HZn2PSe5 (P-1) / DFT (r2SCAN) / calculated energy gap 2.11 eV